ZrSHBr, sheet | r2SCAN meta-GGA (remark: doubtful) | ionization energy 7.01 eV
Pt-Pd-Cu compound Pt8PdCu2 (C2/m), (001)-oriented surface, film 11.8 angstroms in thickness | HISS | theoretical band gap 0.00 eV
CaScTaIr2, (100) film, about 9 Å thick, with Cu for the outermost Ir | DFT (PBEsol) | density of states within about 0.2 eV of the Fermi level 0.871 states/eV per atom | spin polarisation near the Fermi level 4.39 % | largest spin moment on one atom 0.328 μB
Pd-Au-In compound Pd12AuIn3 (P4/mmm), point defect Vac_Pd⁰ (site 3 of 5), relative to the pure elements, supercell of 32 atoms | PET-OMat-S (machine-learned potential) | formation energy 0.99 eV
Sr4Mg3 (I4/mmm) | DFT-LDA | density of states within about 0.2 eV of the Fermi level 0.809 states/eV per atom | shear modulus (Hill average) 11.11 GPa | Young's modulus (Hill average) 28.05 GPa | elastic constant C11 29.07 GPa | elastic constant C12 13.61 GPa | elastic constant C13 16.24 GPa
Sc-Fe-Al compound Sc12FeAl3 (P4/mmm) | r2SCAN meta-GGA (remark: doubtful: the cell isn't fully relaxed) | density of states within about 0.4 eV of the Fermi level 0.966 states/eV per atom | spin polarisation near the Fermi level 34.33 % | largest spin moment on one atom 3.136 μB
Mo-Ru-Al compound MoRu4Al3 (I4/mmm), point defect Ag_Ru, sublattice concentration 1/16 | DFT (PBEsol) | density of states within about 0.4 eV of the Fermi level 0.348 states/eV per atom
SrNbNO2 (P4mm), point defect Ba_Sr, sublattice concentration 1/8 | HSE06 hybrid DFT | substitution energy 0.10 eV
Ca2OsInO6 (P21/c), neutral Ca vacancy, 40-atom cell | MS-B86bl (remark: not the ground state) | net spin moment of the cell 10 μB | largest spin moment on one atom 1.810 μB
Sc4Pt2AgCu (R-3m), neutral Sc vacancy (next to 3 Ag, 1 Cu, 4 Pt and 6 Sc), 32-atom cell | DFT (PBEsol) | density of states within about 0.4 eV of the Fermi level 0.713 states/eV per atom
BaYAgSSe2 (Cmcm) | rSCAN (remark: doubtful: it includes the strain energy of another functional's geometry) | formation energy -1.85 eV/atom
hafnium titanium carbide Hf5Ti2C7 (C2/m) | r2SCAN meta-GGA | lattice constant a 5.592 Å | lattice constant b 3.229 Å | lattice constant c 18.46 Å